DFT results

C54 TiSi2 (Fddd), (100) surface, 6.0 Å film / SCAN (remark: doubtful: it includes the strain energy of another functional's geometry) / surface energy: 2.24 J/m2
cubic SnSe₂O₆ (Pa3̄, #205), In_{Sn} center, substitution level 1/4 / PBE / net spin moment of the cell: 0.998 μB / largest spin moment on one atom: 0.054 μB
monoclinic Ru₂GeSi (P2₁, #4), (001) surface, film thickness 9.7 Å / PBE / work function: 4.53 eV
hexagonal RuMo (P6̄m2, #187), V_{Mo}⁰ center, 36 atoms/cell / PBE / mean outward shift of the defect site's first shell of neighbours: -0.031 Å / largest shift of a host atom: 0.059 Å
hexagonal Sb₂Ge₃O₉ (P6₃/m, #176), 2D sheet, 1L / rev-vdW-DF2 / mean electron mass: 5.99 m_e
tetragonal K₂BrCl (P4/mmm, #123), V_{K}⁰ center (next to 2 Br and 4 Cl), 32-atom cell, chemical potentials of the pure elements / r²SCAN / defect formation energy: 5.61 eV
monoclinic BaSrSbVO₆ (Pm, #6) / r²SCAN (remark: doubtful: it includes the strain energy of another functional's geometry) / energy of mixing from Ba2SbVO6 and Sr2SbVO6 in the Pm structure: 8.011 meV/atom
rhombohedral HgMgSe₂ (R3m, #160) / r²SCAN / lattice constant a: 4.303 Å / lattice constant c: 20.86 Å / density: 5.702 g/cm³ / mean distance to the nearest neighbour: 2.603 Å / shortest distance between two atoms: 2.578 Å
cubic MoTa₃ (Fm3̄m, #225) / PBE / density of states within about 0.4 eV of the Fermi level: 1.066 states/eV per atom / shear modulus (Hill average): 64.13 GPa / Young's modulus (Hill average): 174.6 GPa / energy of mixing from Mo and Ta in the Im-3m structure: -64.98 meV/atom / Poisson's ratio (Hill average): 0.361 / longitudinal speed of sound in a polycrystal: 4.419 km/s
trigonal WSiC₂ (P3m1, #156), C_{W}⁰ center (site 2 of 2), biaxial ε_∥ = -0.5%, (0001) plane in the ordered lattice's basis, cell size 32 atoms / PBEsol / mean outward shift of the defect site's first shell of neighbours: -0.428 Å / largest shift of a host atom: 0.576 Å
rhombohedral Al₄P₃As (R3m, #160), (112̄0) surface, film thickness 5.9 Å / HSE06+D3(BJ) / ionization energy: 5.97 eV
tetragonal PtK₃O₂ (P4₂/mnm, #136), (100) surface, film thickness 6.3 Å / rev-vdW-DF2 / work function: 2.68 eV
W (Im-3m), (111) surface, 12.9 Å film / LDA / work function: 4.43 eV; vs lab value: work function 4.39 eV (single crystal, (111) face, Nichols data set)
monoclinic Si₅C₄Ge (Cm, #8), V_{Si}⁰ center (site 5 of 5), 30-atom cell, chemical potentials of the pure elements / PET-OMat-S (machine-learned potential) / defect formation energy: 0.40 eV
trigonal GaInSe₂ (P3̄m1, #164), 2D sheet, 2 ML / LDA / ionization energy: 5.70 eV
rhombohedral Sb₂SeTe₂ (R3m, #160), 2D sheet, 3 ML / HSE03 (remark: doubtful) / ionization energy: 5.28 eV